Relaxed structures from a DFT study of B on Se's site in MgZn7Se8 (F-43m)

They can include metastable forms and reference structures, such as a clean host or a free molecule. Learned potentials proposed many of the starting structures, and made any amorphous part.

A periodic cell (BMg8Se63Zn56, charge +1), relaxed in r2SCAN:
128
Lattice="-11.4043 0 11.4043 0 11.4043 11.4043 -11.4043 11.4043 0" pbc="T T T"
Mg -5.661 5.663 0.002
Zn -0.044 2.838 2.833
Zn -8.531 5.697 2.84
Zn -2.871 5.691 2.849
Zn -11.295 8.623 2.786
Zn -5.714 8.55 2.848
Zn -8.567 11.412 2.864
Se -4.295 4.266 4.268
Se -7.133 7.132 4.276
Se -9.954 10.014 4.294
Se -12.855 12.819 4.265
Zn -8.53 2.842 5.692
Zn -2.871 2.847 5.687
Mg -11.326 5.694 5.692
Zn -5.705 5.703 5.697
Mg -0.052 5.697 5.701
Zn -2.856 8.549 5.712
Zn -8.551 8.562 5.716
Mg -17.06 11.399 5.66
Zn -11.494 11.351 5.708
Mg -5.67 11.39 5.729
Zn -8.689 14.226 5.721
Se -7.131 4.278 7.128
Se -4.286 7.133 7.132
Se -12.941 9.892 7.062
Se -10.056 12.786 7.141
Se -9.937 7.186 7.181
Se -7.159 9.96 7.174
Se -15.659 12.862 7.155
Se -12.889 15.638 7.162
Zn -8.553 0.009 8.544
Zn -5.711 2.85 8.541
Zn -2.857 5.714 8.545
Zn -11.5 8.54 8.537
Zn -14.23 11.396 8.486
Zn -11.3 2.795 8.625
Zn -8.548 5.723 8.555
Zn -5.705 8.567 8.565
Zn -0.032 8.582 8.575
Zn -8.592 11.386 8.558
Zn -2.85 11.41 8.577
Zn -11.447 14.249 8.563
Zn -5.7 14.222 8.605
Zn -8.67 17.124 8.574
Zn -17.411 8.864 8.861
Se -12.943 7.066 9.888
Se -9.997 9.925 9.927
Se -15.654 15.65 9.934
Se -9.954 4.301 10.014
Se -7.156 7.173 9.961
Se -15.654 9.991 9.991
Se -4.282 9.989 9.989
Se -18.533 12.831 9.985
Se -7.166 12.816 9.982
Se -12.895 12.85 9.953
Se -10.029 15.67 10.004
Se -12.845 18.539 9.982
Zn -11.5 5.718 11.346
Zn -8.564 2.868 11.406
Mg -5.668 5.728 11.392
Zn -14.234 8.486 11.394
Zn -8.586 8.56 11.387
Zn -2.842 8.583 11.402
Mg -22.785 11.406 11.398
Zn -17.111 11.406 11.404
Mg -11.419 11.397 11.399
Zn -5.721 11.41 11.409
Zn -2.86 14.245 11.387
Zn -14.244 14.303 11.382
Zn -8.573 14.253 11.413
Zn -11.439 17.122 11.423
Zn -8.553 19.955 11.403
Se -12.858 4.268 12.819
Se -10.056 7.146 12.787
Se -18.537 9.987 12.83
Se -7.162 9.98 12.82
Se -15.657 12.827 12.825
Se -4.279 12.817 12.821
Se -7.156 15.636 12.845
Se -9.944 18.519 12.799
Se -12.84 21.365 12.845
Se -15.661 7.157 12.867
Se -12.901 9.953 12.851
Se -21.341 12.873 12.87
Se -9.975 12.863 12.864
Se -18.578 15.715 12.871
Se -12.872 15.706 12.874
Se -15.638 18.584 12.872
Zn -17.431 13.944 13.942
Zn -8.688 5.73 14.222
Zn -11.45 8.565 14.249
Zn -5.689 8.606 14.222
Zn -2.856 11.385 14.242
Zn -5.708 14.238 14.239
Zn -14.248 11.389 14.3
Zn -8.57 11.416 14.25
Zn -11.414 14.268 14.263
Zn -14.13 17.307 14.286
Se -12.888 7.16 15.643
Se -7.154 12.841 15.639
Se -21.401 15.644 15.641
Se -9.911 15.627 15.624
Se -18.65 18.604 15.619
Se -12.654 18.657 15.618
Se -15.623 21.309 15.641
Se -15.655 9.937 15.651
Se -10.03 10.004 15.668
Se -18.577 12.87 15.711
Se -12.874 12.877 15.706
Se -15.321 16.389 16.391
Zn -17.624 16.91 16.907
Zn -8.667 8.579 17.119
Zn -11.439 11.429 17.117
Zn -14.454 19.686 17.093
Zn -14.131 14.287 17.302
B -14.993 17.843 17.849
Se -12.848 9.988 18.539
Se -9.947 12.805 18.519
Se -18.571 21.356 18.51
Se -15.644 12.878 18.582
Se -18.654 15.619 18.599
Se -21.414 18.573 18.57
Se -12.656 15.618 18.652
Zn -14.464 17.081 19.686
Se -15.635 15.639 21.315
Se -21.332 21.346 21.341
Se -12.847 12.848 21.363
Se -18.568 18.511 21.351

A periodic cell (BMg4Se31Zn28, charge +1), relaxed in r2SCAN with forces of up to 0.10 eV/Å left:
64
Lattice="0 11.4043 0 -11.4043 0 0 0 0 11.4043" pbc="T T T"
Zn -2.846 2.824 0.016
Zn -11.38 5.725 -0.001
Se -4.276 1.41 1.399
Se -9.933 1.485 1.425
Se -7.151 4.258 1.441
Se -1.422 4.297 1.397
Se -9.976 7.157 1.408
Se -4.231 7.173 1.425
Se -7.127 9.988 1.402
Se -1.441 9.967 1.413
Zn -8.552 0.024 2.819
Zn -2.82 0.007 2.82
Zn -5.707 2.823 2.805
Zn -11.392 2.869 2.819
Zn -8.567 5.718 2.809
Zn -2.825 5.748 2.813
Zn -5.656 8.597 2.804
Zn -0.005 8.587 2.826
Se -7.16 1.474 4.223
Se -1.413 1.452 4.243
Se -9.936 4.264 4.215
Se -4.243 4.278 4.226
Se -7.122 7.183 4.232
Se -1.466 7.204 4.217
Se -9.967 9.997 4.245
Se -4.207 9.961 4.204
Zn -6.022 5.393 5.358
Mg -11.393 5.748 5.648
Zn -11.395 0.017 5.663
Zn -8.58 2.841 5.671
Zn -2.865 2.815 5.682
Zn -2.895 8.472 5.725
Zn -8.563 8.592 5.701
Mg -5.7 11.39 5.66
Se -9.961 1.42 7.102
Se -4.232 1.443 7.133
Se -1.436 4.24 7.099
Se -7.139 4.273 7.135
Se -9.935 7.17 7.126
B -4.279 7.929 7.109
Se -1.407 9.995 7.078
Se -7.128 9.923 7.152
Zn -11.371 2.834 8.521
Zn -5.683 2.808 8.512
Zn -8.585 5.729 8.547
Zn -5.687 8.356 8.507
Zn -11.374 8.593 8.481
Zn -8.523 11.4 8.524
Zn -2.828 11.384 8.533
Zn -2.516 5.401 8.855
Se -1.466 1.485 9.903
Se -4.26 4.229 9.935
Se -7.192 7.162 9.943
Se -9.94 9.966 9.905
Se -4.287 9.962 9.923
Se -7.119 1.436 9.953
Se -9.986 4.291 9.955
Se -1.401 7.185 9.954
Mg -11.394 0.033 11.361
Zn -8.545 2.871 11.375
Mg -5.707 5.728 11.391
Zn -8.568 8.588 11.384
Zn -2.878 8.597 11.391
Zn -5.705 11.389 11.368

A periodic cell (BMg8Se63Zn56, charge +1), relaxed in r2SCAN:
128
Lattice="-11.4043 0 11.4043 0 11.4043 11.4043 -11.4043 11.4043 0" pbc="T T T"
Zn -2.852 2.809 0.045
Mg -5.723 5.713 0.035
Zn -8.575 8.567 0.02
Zn -8.558 11.398 2.848
Zn -11.402 14.249 2.85
Zn -5.71 2.847 2.869
Zn -2.855 5.702 2.864
Zn -5.71 8.55 2.857
Zn -11.407 8.563 2.85
Zn -14.238 11.398 2.858
Se -4.277 4.271 4.278
Se -7.132 7.121 4.276
Se -9.976 9.972 4.276
Se -12.827 12.835 4.276
Zn -8.548 2.847 5.703
Mg -11.384 5.725 5.684
Zn -5.705 5.699 5.705
Mg -0.013 5.693 5.704
Zn -2.858 8.548 5.706
Zn -8.549 8.552 5.699
Zn -11.411 11.396 5.689
Mg -5.715 11.381 5.693
Zn -14.263 14.248 5.709
Zn -8.595 14.213 5.698
Se -7.132 4.27 7.133
Se -4.28 7.123 7.131
Se -12.841 9.969 7.11
Se -9.994 12.812 7.137
Se -9.941 7.156 7.16
Se -7.165 9.942 7.164
Se -15.65 12.846 7.16
Se -12.868 15.64 7.162
Zn -11.38 8.587 8.509
Zn -17.103 14.247 8.548
Zn -5.694 14.195 8.544
Zn -11.364 2.809 8.559
Zn -8.546 5.701 8.554
Zn -2.856 5.696 8.553
Zn -5.705 8.548 8.553
Zn -0.009 8.55 8.56
Zn -19.943 11.384 8.57
Zn -14.255 11.394 8.555
Zn -8.555 11.396 8.553
Zn -2.842 11.385 8.567
Zn -11.424 14.25 8.556
Zn -8.601 17.12 8.578
Zn -13.914 5.371 8.899
Se -7.162 7.156 9.95
Se -9.947 9.942 9.95
Se -12.867 12.85 9.948
Se -15.651 15.639 9.945
Se -9.98 4.27 9.978
Se -12.811 7.166 9.997
Se -15.699 9.953 9.959
Se -4.277 9.971 9.98
Se -18.534 12.827 9.979
Se -7.134 12.825 9.983
Se -9.991 15.665 9.985
Se -12.833 18.524 9.979
Zn -11.378 5.689 11.432
Mg -5.704 5.693 11.397
Zn -14.299 8.583 11.429
Zn -8.548 8.553 11.399
Zn -2.847 8.551 11.4
Zn -17.122 11.384 11.388
Mg -11.407 11.401 11.405
Zn -5.701 11.395 11.404
Zn -19.959 14.245 11.406
Zn -14.26 14.249 11.396
Zn -8.561 14.254 11.414
Zn -11.412 17.106 11.409
Mg -11.404 22.804 11.406
Se -12.833 4.273 12.83
Se -9.979 7.133 12.837
Se -18.535 9.972 12.834
Se -7.133 9.976 12.833
Se -15.681 12.807 12.815
Se -4.287 12.811 12.85
Se -12.837 15.669 12.833
Se -9.987 18.524 12.838
Se -15.651 7.155 12.87
Se -12.865 9.94 12.864
Se -21.35 12.86 12.863
Se -9.951 12.856 12.866
Se -18.566 15.641 12.867
Se -7.164 15.636 12.87
Se -15.648 18.558 12.856
Se -12.866 21.344 12.86
Zn -8.578 5.687 14.233
Zn -5.661 8.585 14.23
Zn -17.117 14.21 14.218
Zn -14.233 17.133 14.229
Zn -11.419 8.556 14.27
Zn -14.263 11.393 14.255
Zn -8.556 11.408 14.261
Zn -11.404 14.254 14.255
Zn -8.558 17.102 14.258
Se -15.65 9.938 15.647
Se -12.866 7.156 15.654
Se -9.98 9.973 15.683
Se -12.834 12.821 15.681
Se -7.16 12.847 15.658
Se -18.568 12.86 15.651
Se -21.349 15.643 15.652
Se -9.95 15.639 15.652
Se -15.655 15.652 15.661
Se -18.547 18.567 15.664
Se -12.868 18.568 15.65
Se -15.624 21.338 15.652
Zn -17.444 16.771 16.777
Zn -8.578 8.578 17.147
Zn -11.409 11.395 17.113
Zn -14.273 14.195 17.118
Zn -14.304 19.829 17.147
Mg -17.106 22.783 17.109
Se -12.834 9.971 18.536
Se -9.961 12.804 18.532
Se -12.842 15.619 18.534
B -15.693 19.317 18.547
Se -15.653 12.829 18.567
Se -18.557 15.651 18.567
Se -21.362 18.556 18.566
Se -18.55 21.319 18.59
Zn -17.099 19.775 19.939
Se -12.867 12.868 21.351
Se -15.682 15.621 21.375
Se -18.594 18.545 21.376
Se -21.355 21.342 21.351

A periodic cell (BMg4Se31Zn28, charge +1), relaxed in r2SCAN:
64
Lattice="0 11.4043 0 -11.4043 0 0 0 0 11.4043" pbc="T T T"
Zn -5.71 0.034 0.032
Zn -2.856 2.824 0.023
Zn -11.384 5.709 0.023
Mg -5.686 5.733 0.018
Zn -2.883 8.55 0.043
Zn -8.587 8.556 0.027
Se -4.278 1.437 1.444
Se -9.953 1.466 1.437
Se -7.164 4.256 1.429
Se -1.431 4.281 1.404
Se -9.971 7.125 1.437
Se -7.125 9.977 1.417
Se -1.444 9.96 1.417
Se -4.243 7.167 1.488
Zn -8.558 0.014 2.826
Zn -5.725 2.879 2.849
Zn -0.004 2.858 2.825
Zn -11.401 8.582 2.825
Zn -2.825 11.395 2.837
Zn -8.527 5.696 2.86
Zn -2.826 5.693 2.86
Zn -5.71 8.573 2.876
Se -7.165 1.464 4.225
Se -9.945 4.244 4.218
Se -1.45 7.201 4.208
Se -4.205 9.945 4.228
Se -1.426 1.441 4.258
Se -4.294 4.31 4.278
Se -7.099 7.113 4.3
Se -9.974 9.992 4.259
Mg -11.381 5.754 5.642
Mg -5.661 0.02 5.654
Zn -8.571 2.843 5.669
Zn -2.887 2.849 5.653
Zn -8.572 8.526 5.658
Zn -0.019 11.4 5.672
Zn -2.875 8.504 5.781
Zn -5.676 5.728 5.904
B -4.246 7.109 6.345
Se -9.993 1.428 7.097
Se -4.241 1.476 7.148
Se -7.158 4.26 7.127
Se -1.444 4.26 7.089
Se -7.175 9.976 7.1
Se -1.431 9.981 7.107
Se -9.944 7.174 7.151
Zn -8.579 0.033 8.535
Zn -2.834 0.028 8.509
Zn -11.394 2.849 8.522
Zn -5.734 2.823 8.528
Zn -8.593 5.685 8.524
Zn -11.391 8.582 8.518
Zn -2.526 5.385 8.863
Zn -6.032 8.885 8.856
Se -1.468 1.487 9.913
Se -4.28 4.223 9.948
Se -7.193 7.14 9.945
Se -9.933 9.95 9.925
Se -7.136 1.426 9.976
Se -9.998 4.285 9.965
Se -1.417 7.171 9.984
Se -4.256 10.009 9.974
Mg -11.401 0.024 11.364
Zn -8.574 2.861 11.394

A periodic cell (BMg8Se63Zn56, charge +1), relaxed in r2SCAN:
128
Lattice="-11.4043 0 11.4043 0 11.4043 11.4043 -11.4043 11.4043 0" pbc="T T T"
Zn -2.843 2.81 0.047
Mg -5.69 5.709 0.048
Zn -8.587 8.564 0.041
Zn -5.701 2.852 2.862
Zn -8.546 5.702 2.86
Zn -2.84 5.695 2.877
Zn -11.407 8.577 2.852
Zn -5.713 8.566 2.876
Zn -14.232 11.39 2.865
Zn -8.558 11.417 2.859
Zn -11.397 14.253 2.859
Se -4.276 4.274 4.283
Se -7.127 7.127 4.284
Se -9.97 9.98 4.278
Se -12.828 12.836 4.282
Zn -8.539 2.862 5.7
Zn -2.845 2.86 5.706
Mg -11.382 5.746 5.669
Zn -5.699 5.705 5.712
Zn -2.855 8.549 5.71
Zn -8.546 8.562 5.705
Mg -17.06 11.416 5.673
Zn -11.396 11.412 5.692
Mg -5.708 11.396 5.705
Zn -8.571 14.238 5.687
Mg -11.41 17.098 5.705
Zn -14.283 8.506 5.842
Se -7.126 4.276 7.136
Se -4.276 7.127 7.135
Se -12.823 9.983 7.128
Se -9.98 12.825 7.134
Se -9.935 7.161 7.165
Se -7.16 9.945 7.168
Se -15.648 12.872 7.165
Se -12.863 15.647 7.168
Zn -11.372 8.579 8.528
Zn -14.232 11.438 8.526
Zn -5.728 14.212 8.533
Zn -8.599 17.082 8.534
Zn -8.576 0.034 8.566
Zn -11.378 2.838 8.563
Zn -5.699 2.864 8.561
Zn -8.54 5.708 8.56
Zn -2.852 5.704 8.557
Zn -5.702 8.553 8.557
Zn -0.01 8.556 8.561
Zn -8.556 11.399 8.554
Zn -2.851 11.397 8.561
Zn -11.41 14.253 8.553
Zn -13.909 5.371 8.903
Zn -17.437 8.894 8.889
Se -9.975 4.279 9.982
Se -12.8 7.16 10.017
Se -7.154 7.158 9.954
Se -9.938 9.937 9.957
Se -15.652 10.005 10.01
Se -4.272 9.974 9.981
Se -18.532 12.832 9.983
Se -7.129 12.815 9.992
Se -12.864 12.863 9.956
Se -15.648 15.65 9.951
Se -9.988 15.673 9.991
Se -12.831 18.534 9.98
Mg -11.397 0.007 11.402
Zn -8.539 8.546 11.415
Mg -11.401 11.401 11.405
Zn -5.696 11.388 11.415
Zn -8.556 14.25 11.41
Zn -19.958 14.261 11.417
Zn -14.259 14.265 11.407
Mg -17.099 17.11 11.413
Zn -11.419 17.11 11.409
Zn -14.258 19.956 11.41
Zn -11.356 5.694 11.458
Zn -14.274 8.541 11.471
Zn -17.116 11.453 11.454
Se -12.828 4.273 12.836
Se -18.534 9.982 12.835
Se -7.121 9.967 12.846
Se -12.833 15.678 12.838
Se -9.988 18.528 12.846
Se -9.957 7.129 12.857
Se -15.653 7.156 12.901
Se -12.863 9.945 12.872
Se -4.276 12.81 12.855
Se -21.349 12.866 12.863
Se -15.677 12.85 12.855
Se -9.946 12.858 12.867
Se -18.564 15.649 12.862
Se -7.161 15.643 12.867
Se -15.644 18.566 12.873
Se -12.857 21.354 12.852
Zn -11.406 8.548 14.264
Zn -14.262 11.405 14.265
Zn -8.549 11.401 14.256
Zn -17.125 14.273 14.272
Zn -11.404 14.256 14.254
Zn -19.941 17.09 14.274
Zn -14.254 17.107 14.262
Zn -17.1 19.952 14.274
Se -9.943 15.645 15.649
Se -12.873 18.591 15.647
Se -12.861 7.16 15.658
Se -15.646 9.945 15.657
Se -9.98 9.977 15.684
Se -12.831 12.827 15.684
Se -18.564 12.86 15.653
Se -7.158 12.857 15.653
Se -21.352 15.646 15.653
Se -15.698 15.694 15.694
Se -18.521 18.513 15.701
Se -15.615 21.325 15.662
Zn -8.578 8.512 17.077
Zn -11.416 11.394 17.109
Zn -14.3 14.233 17.074
Zn -17.088 17.127 17.272
B -15.681 18.514 17.751
Se -12.835 9.974 18.54
Se -9.979 12.834 18.525
Se -12.848 15.64 18.521
Se -18.554 15.659 18.542
Se -18.584 21.372 18.523
Se -15.649 12.853 18.568
Se -21.36 18.563 18.57
Se -12.861 12.871 21.349
Se -21.341 21.349 21.35
Se -15.679 15.617 21.376
Se -18.588 18.53 21.374

A periodic cell (BMg8Se63Zn56, charge +3), relaxed in r2SCAN:
128
Lattice="-11.4043 0 11.4043 0 11.4043 11.4043 -11.4043 11.4043 0" pbc="T T T"
Zn -2.531 0.356 2.529
Zn -0.012 2.836 2.827
Zn -5.701 2.981 2.807
Zn -8.547 5.722 2.844
Zn -11.3 8.571 2.829
Zn -5.7 8.562 2.863
Se -4.271 4.304 4.275
Se -7.128 7.134 4.271
Se -9.956 9.999 4.278
Se -12.833 12.837 4.334
Mg -5.698 0.265 5.557
Zn -13.796 8.742 5.56
Zn -8.547 2.888 5.691
Zn -2.868 2.92 5.729
Mg -11.336 5.704 5.721
Zn -5.709 5.726 5.707
Mg -0.018 5.703 5.699
Zn -8.53 8.563 5.695
Zn -2.86 8.555 5.699
Zn -11.333 11.421 5.719
Mg -5.715 11.393 5.687
Zn -8.588 14.224 5.691
Se -7.123 4.281 7.126
Se -4.278 7.131 7.131
Se -9.902 7.158 7.167
Se -7.165 9.949 7.167
Se -12.746 10.018 7.221
Se -9.974 12.845 7.162
Se -15.639 12.883 7.168
Se -12.868 15.673 7.179
Zn -5.713 8.544 8.54
Zn -5.689 14.2 8.541
Zn -5.704 2.89 8.558
Zn -8.53 5.694 8.57
Zn -2.869 5.72 8.569
Zn -16.903 8.45 8.625
Zn -11.296 8.526 8.582
Zn -0.036 8.558 8.553
Zn -14.279 11.436 8.594
Zn -8.541 11.403 8.564
Zn -11.413 14.29 8.565
Zn -8.616 0.059 8.663
Zn -13.87 5.344 8.903
Se -12.866 12.888 9.944
Se -9.981 4.264 9.962
Se -12.814 7.161 9.993
Se -7.154 7.159 9.955
Se -15.656 9.995 10.026
Se -9.923 9.958 9.975
Se -4.291 9.99 9.966
Se -18.509 12.826 9.975
Se -7.131 12.841 9.992
Se -15.657 15.665 9.958
Se -9.976 15.72 9.969
Se -12.849 18.549 9.995
Zn -8.577 2.829 11.38
Zn -11.393 5.674 11.402
Mg -5.705 5.711 11.413
Mg -17.096 5.757 11.405
Zn -8.546 8.539 11.4
Zn -19.902 8.569 11.41
Zn -2.891 8.576 11.372
Zn -17.111 11.416 11.437
Mg -11.415 11.422 11.389
Zn -5.719 11.383 11.381
Zn -14.255 14.282 11.395
Zn -8.563 14.289 11.393
Zn -11.408 17.13 11.399
Mg -11.397 22.776 11.378
Zn -14.267 8.567 11.459
Se -12.839 4.265 12.819
Se -10.016 7.13 12.791
Se -18.523 9.989 12.842
Se -12.88 9.979 12.845
Se -21.372 12.847 12.842
Se -15.672 12.848 12.82
Se -9.97 12.902 12.829
Se -4.313 12.857 12.809
Se -18.584 15.626 12.82
Se -12.837 15.708 12.825
Se -7.17 15.707 12.808
Se -9.948 18.544 12.796
Se -15.642 7.167 12.876
Se -7.135 9.986 12.858
Se -15.666 18.612 12.901
Se -12.872 21.324 12.881
Zn -8.702 5.582 14.133
Zn -5.908 8.39 14.203
Zn -11.471 8.545 14.202
Zn -19.95 11.434 14.236
Zn -8.6 11.442 14.212
Zn -17.122 14.245 14.207
Zn -11.41 14.282 14.247
Zn -14.269 17.12 14.211
Zn -14.246 5.713 14.254
Zn -14.271 11.421 14.261
Se -7.199 12.976 15.513
Se -12.866 7.165 15.642
Se -15.643 9.95 15.644
Se -10.066 10.014 15.591
Se -18.564 12.883 15.639
Se -9.941 15.66 15.629
Se -18.731 18.416 15.609
Se -12.787 18.529 15.602
Se -12.839 12.857 15.671
Se -21.401 15.604 15.651
Se -15.669 15.685 15.661
Se -16.073 20.728 16.405
Zn -17.491 16.733 16.768
Zn -8.779 8.485 16.939
Zn -11.441 11.416 17.102
Zn -14.277 14.22 17.109
B -17.073 20.449 18.121
Se -18.75 21.541 18.201
Se -12.838 9.982 18.532
Se -9.948 12.808 18.504
Se -12.825 15.614 18.523
Se -15.649 12.847 18.559
Se -18.569 15.647 18.577
Se -21.368 18.575 18.57
Zn -11.356 14.211 19.949
Zn -14.245 11.409 19.961
Zn -19.963 17.153 19.969
Se -12.853 12.863 21.35
Se -18.509 18.605 21.305
Se -21.336 21.31 21.348
Se -15.68 15.644 21.351
Zn -14.249 14.256 22.796

A periodic cell (BMg4Se31Zn28, charge +3), relaxed in r2SCAN:
64
Lattice="0 11.4043 0 -11.4043 0 0 0 0 11.4043" pbc="T T T"
Zn -5.723 0.039 0.049
Zn -8.534 2.86 0.034
Zn -8.588 8.596 0.042
Zn -2.882 2.873 0.077
Zn -11.369 5.734 0.058
Mg -5.762 5.747 0.078
Zn -2.89 8.574 0.074
Se -9.942 1.463 1.446
Se -1.372 4.273 1.397
Se -9.958 7.152 1.449
Se -7.136 9.998 1.446
Se -1.487 9.994 1.439
Se -4.308 1.464 1.465
Se -7.239 4.304 1.514
Se -4.281 7.19 1.495
Zn -2.739 5.795 2.698
Zn -2.881 0.015 2.828
Zn -11.372 2.842 2.842
Zn -5.866 2.82 2.805
Zn -11.35 8.656 2.764
Zn -8.561 0.027 2.863
Zn -8.626 5.726 2.95
Zn -5.758 8.556 2.882
Se -3.989 4.067 4.071
Se -1.42 7.257 4.118
Se -1.305 1.304 4.242
Se -4.313 10.002 4.236
Se -7.207 1.493 4.294
Se -10.041 4.263 4.304
Se -7.161 7.157 4.34
Se -9.959 9.983 4.283
Zn -2.542 8.933 5.346
Zn -2.818 2.49 5.61
Mg -5.747 0.029 5.74
Zn -8.59 2.917 5.711
B -3.935 5.213 5.715
Mg -0.099 5.787 5.66
Zn -8.646 8.521 5.727
Zn -11.351 11.343 5.745
Zn -5.812 5.897 5.868
Se -2.283 4.777 6.759
Se -9.975 1.438 7.126
Se -7.175 4.315 7.148
Se -4.281 1.47 7.194
Se -10.025 7.131 7.182
Se -7.221 9.945 7.152
Se -1.428 9.975 7.171
Zn -2.885 0.009 8.532
Zn -8.593 5.721 8.539
Zn -8.571 0.017 8.583
Zn -5.771 2.884 8.55
Zn -11.379 8.556 8.586
Zn -11.1 2.566 8.873
Zn -6.071 8.931 8.939
Zn -2.73 5.545 9.002
Se -1.534 1.516 9.924
Se -7.132 1.438 9.986
Se -4.352 4.219 10.045
Se -9.968 4.319 10.006
Se -7.218 7.155 9.975
Se -9.97 9.973 9.962
Se -4.263 10.021 10.017
Se -1.412 7.179 10.053
Mg -0.041 0.043 11.396

A periodic cell (BMg8Se63Zn56, charge +3), relaxed in r2SCAN:
128
Lattice="-11.4043 0 11.4043 0 11.4043 11.4043 -11.4043 11.4043 0" pbc="T T T"
Zn -8.56 8.57 0.019
Zn -2.846 2.847 0.078
Mg -5.726 5.715 0.085
Zn -11.305 8.642 2.721
Zn -2.837 0.029 2.818
Zn -5.701 2.854 2.858
Zn -8.555 5.698 2.874
Zn -2.839 5.692 2.879
Zn -5.71 8.554 2.871
Zn -11.383 14.233 2.864
Se -4.264 4.258 4.275
Se -7.125 7.112 4.282
Se -9.951 9.983 4.26
Se -12.816 12.809 4.278
Zn -13.9 8.92 5.317
Mg -5.689 0.037 5.712
Zn -8.511 2.878 5.685
Zn -5.673 5.702 5.693
Mg -0.013 5.69 5.703
Zn -8.56 8.528 5.686
Zn -2.853 8.531 5.691
Zn -11.354 11.416 5.693
Mg -5.727 11.352 5.694
Zn -14.231 14.258 5.696
Zn -8.584 14.253 5.7
Se -7.1 4.265 7.12
Se -9.966 7.1 7.14
Se -4.265 7.12 7.124
Se -12.802 9.966 7.145
Se -9.964 12.816 7.138
Se -7.184 9.911 7.155
Se -15.633 12.872 7.158
Se -12.855 15.633 7.164
Zn -8.499 5.703 8.518
Zn -2.84 5.698 8.536
Zn -11.335 8.533 8.529
Zn -5.698 8.545 8.529
Zn -2.837 11.341 8.526
Zn -14.249 11.442 8.532
Zn -11.406 14.241 8.544
Zn -5.737 14.241 8.517
Zn -8.602 17.096 8.541
Zn -19.937 11.402 8.564
Zn -8.543 11.385 8.551
Zn -17.088 14.255 8.557
Zn -11.394 19.946 8.569
Zn -11.036 2.533 8.865
Zn -17.444 8.917 8.936
Zn -14.084 5.506 8.993
Se -7.159 7.161 9.928
Se -9.939 9.929 9.938
Se -12.848 12.837 9.941
Se -15.631 15.641 9.933
Se -9.942 4.313 9.998
Se -12.779 7.158 10.034
Se -15.633 10.003 10.014
Se -4.272 9.97 9.957
Se -18.515 12.825 9.985
Se -7.113 12.813 9.961
Se -9.954 15.649 9.96
Se -12.82 18.521 9.97
Zn -11.354 17.108 11.341
Mg -5.693 5.695 11.361
Zn -8.537 8.551 11.391
Zn -2.843 8.557 11.364
Mg -11.389 11.39 11.399
Zn -5.695 11.391 11.383
Zn -19.93 14.239 11.428
Zn -14.243 14.248 11.366
Zn -8.528 14.244 11.39
Zn -11.369 5.698 11.491
Zn -14.272 8.54 11.477
Zn -17.096 11.438 11.451
Se -9.94 7.133 12.849
Se -18.517 9.979 12.83
Se -7.112 9.963 12.818
Se -9.905 12.834 12.838
Se -4.29 12.82 12.828
Se -12.741 15.639 12.755
Se -9.946 18.514 12.801
Se -15.653 18.565 12.827
Se -12.873 21.375 12.817
Se -12.814 4.268 12.853
Se -15.643 7.152 12.901
Se -12.84 9.927 12.857
Se -15.647 12.843 12.85
Se -21.346 12.855 12.85
Se -7.184 15.631 12.886
Se -18.57 15.683 12.852
Zn -14.091 17.184 14.026
Zn -5.714 8.524 14.231
Zn -19.941 11.414 14.241
Zn -14.249 11.353 14.239
Zn -8.523 11.397 14.244
Zn -17.233 14.18 14.164
Zn -11.334 14.239 14.215
Zn -11.394 8.538 14.263
Zn -19.964 17.098 14.288
Se -15.365 15.483 15.455
Se -12.787 18.631 15.492
Se -12.853 7.158 15.646
Se -15.639 9.935 15.646
Se -12.684 12.698 15.622
Se -7.16 12.859 15.645
Se -15.689 21.376 15.608
Se -9.93 9.944 15.662
Se -18.566 12.864 15.668
Se -21.352 15.643 15.65
Se -9.973 15.637 15.675
Se -18.52 18.532 15.713
Zn -14.22 13.863 16.985
Mg -11.442 17.169 17.018
Zn -11.353 11.288 17.119
B -15.308 16.593 17.118
Zn -19.992 19.922 17.108
Zn -17.202 17.258 17.27
Se -13.641 16.16 18.137
Se -12.813 9.94 18.529
Se -9.941 12.801 18.495
Se -18.569 15.68 18.541
Se -18.565 21.35 18.532
Se -15.66 12.813 18.566
Se -21.363 18.557 18.565
Se -12.9 12.902 21.306
Se -21.338 21.358 21.344
Se -15.726 15.594 21.427
Se -18.577 18.525 21.368
Mg -11.415 11.419 22.781

A periodic cell (BMg4Se31Zn28, charge +3), relaxed in r2SCAN:
64
Lattice="0 11.4043 0 -11.4043 0 0 0 0 11.4043" pbc="T T T"
Zn -8.589 2.834 0.026
Mg -5.718 5.704 0
Zn -0.009 5.682 0.026
Zn -2.896 8.564 0.043
Zn -5.758 11.366 0.03
Mg -0.031 11.376 0.03
Zn -8.633 8.523 0.058
Se -1.429 4.116 1.305
Se -4.299 1.367 1.449
Se -4.301 7.178 1.45
Se -9.959 1.429 1.477
Se -7.199 4.279 1.474
Se -10.048 7.112 1.47
Se -7.172 9.946 1.457
Se -1.525 9.951 1.506
Zn -6.086 2.49 2.533
Zn -2.85 5.594 2.476
Zn -11.381 8.667 2.832
Zn -0.029 2.789 2.859
Zn -8.648 5.689 2.876
Zn -5.731 8.565 2.89
Zn -8.612 11.363 2.881
Zn -2.896 11.374 2.947
Se -1.307 6.815 4.002
Se -9.941 4.155 4.232
Se -7.204 1.409 4.303
Se -1.507 1.472 4.309
Se -7.239 7.18 4.268
Se -4.247 9.877 4.304
Se -10.05 10.005 4.335
Se -3.905 4.979 4.755
B -2.895 6.659 5.209
Zn -6.147 5.516 5.529
Zn -0.108 0.012 5.729
Zn -8.632 2.788 5.742
Zn -8.65 8.573 5.747
Mg -5.668 11.392 5.707
Mg -11.271 5.602 5.764
Zn -2.739 2.854 5.882
Zn -3.003 8.528 5.939
Se -4.279 1.517 7.148
Se -7.198 9.969 7.141
Se -10.022 1.366 7.151
Se -7.223 4.237 7.189
Se -9.999 7.195 7.197
Se -1.509 9.954 7.157
Se -1.33 4.22 7.28
Zn -2.909 0.027 8.52
Zn -5.758 2.805 8.573
Zn -8.656 5.715 8.572
Zn -0.036 8.588 8.584
Zn -8.598 11.4 8.587
Zn -11.336 2.751 8.662
Zn -6.109 8.887 8.925
Zn -2.526 5.379 8.961
Se -1.499 1.389 9.938
Se -7.157 1.412 10.008
Se -4.308 4.203 9.957
Se -9.983 4.266 10.02
Se -7.239 7.118 9.986
Se -1.435 7.171 10.042
Se -9.965 9.93 9.974
Se -4.291 9.986 9.984
Zn -2.919 2.739 11.352
